First-principles data

## AgCuGa2O4 (P-6m2), -2.4% biaxial strain in the (0001) plane
TASK results
remark: doubtful: the differences between the cells may be largely numerical noise or rounding
calculated band gap: 1.1 eV

## SnZn3TeSe3 (Pm)
r²SCAN results
remark: doubtful
mh* (harmonic average over directions): 0.689 m0

## InGaSSe (R3m), -3% biaxial strain in the (0001) plane
r2SCAN+D4 results
calculated direct gap Eg,dir: 1.572 eV

## TaV2Mo5 (I4/mmm)
HSE results
elastic tensor component C33: 472.8 GPa
elastic tensor component C44: 62.57 GPa
ν_VRH: 0.342
longitudinal acoustic velocity (polycrystalline average): 6.025 km/s
aggregate shear-wave velocity VS: 2.951 km/s
elastic Debye temperature θD: 399.9 K

## Rb3KI4 (Cmmm), -3% biaxial strain in the (001) plane
WC results
strain energy: 5.685 meV/atom
average of the two in-plane principal stresses (tension taken as positive): -0.679 GPa

## Cd3Hg3Se2Te4 (Cm), -1.2% uniaxial strain along [010]
r²SCAN results
calculated direct gap Eg,dir: 0.176 eV

## Ti7NbC4 (R3m)
r2SCAN+SOC results
ΔEf: -0.8 eV/atom

## HfZrW2Ge2 (I4mm)
r²SCAN results
lowest zone-center optical phonon frequency (negative if imaginary): 101.5 cm-1

## NbRuBi (F-43m)
PBEsol on HSE06 bands with spin–orbit coupling results
electron mobility averaged over all directions at 300 K: 331.3 cm2/V·s
300 K hole mobility μp, avg. over crystal directions: 108.0 cm2/V·s

## In5P2As2Sb (Cm)
r²SCAN results
lattice constant a: 14.35 Å
unit-cell edge length b: 4.323 Å
unit-cell parameter c: 10.59 Å
mass density: 5.279 g/cm3
average nearest-neighbour interatomic distance: 2.604 Å
conventional unit cell angle β: 119.6 °

## Cs3KAg2P2 (Pm)
r2SCAN+D3(BJ)-ATM results
remark: doubtful
one-third of the trace of the high-frequency dielectric tensor: 6.113
n∞ (orientational average): 2.473

## TiWGeSi3 (P4mm)
PET-OMAD-S (machine-learned potential) results
incompressibility: 163 GPa

## Ca2AuAg (P4/mmm)
WC results
calculated band gap: 0.0 eV

## Be2Zn2STe3 (Pm)
GGA-PBEsol results
mh* (harmonic average over directions): 0.276 m0
G_Hill: 33.39 GPa
isotropic Young's modulus in the Voigt–Reuss–Hill (VRH) scheme: 84.55 GPa
ν_VRH: 0.266
longitudinal acoustic velocity (polycrystalline average): 4.507 km/s

## MgLaCuP2 (P3m1), -2.4% biaxial strain in the (11-20) plane
r²SCAN results
strain energy: 12.76 meV/atom
average of the two in-plane principal stresses (tension taken as positive): -4.262 GPa

## Na2HgSnS4 (I-4)
SevenNet-0 (machine-learned potential) results
G_Hill: 7.97 GPa
isotropic Young's modulus in the Voigt–Reuss–Hill (VRH) scheme: 21.90 GPa
elastic tensor component C11: 43.12 GPa
elastic tensor component C12: 23.88 GPa
elastic tensor component C13: 25.94 GPa
elastic tensor component C33: 28.73 GPa

## Hf2Au3Rh (P4mm)
r²SCAN results
mass density: 16.37 g/cm3
average nearest-neighbour interatomic distance: 2.821 Å
lattice constant a: 3.505 Å
unit-cell parameter c: 8.676 Å
average distance from the Rh site to its 10 nearest neighbors: 2.849 Å

## Mo3N (P6322), on the lattice of Ti3N
MACE-MPA-0 (machine-learned potential) results
remark: without LO-TO splitting
highest phonon wavenumber at q = 0 (without LO–TO splitting): 444 cm-1

## Ca6Al2C (C2/m)
MACE-MPA-0 (machine-learned potential) results
ΔEf: 0.0 eV/atom

## Hf5Mo (Cmmm)
HSE results
near-Fermi-level density of states (DOS, window half-width ≈ 0.4 eV): 0.725 states/eV per atom

## In4N3P (P3m1)
MACE-MPA-0 (machine-learned potential) results
average volume per atom: 18 A^3/atom

## Y2InSi (Amm2)
LDA results
near-Fermi-level density of states (DOS, window half-width ≈ 0.2 eV): 0.699 states/eV per atom

## WMo2Re (P4/mmm)
GGA-PBEsol results
average volume per atom: 15 A^3/atom

## AgIn3As2Se2 (P-4m2)
PET-OMAD-S (machine-learned potential) results
average volume per atom: 28 A^3/atom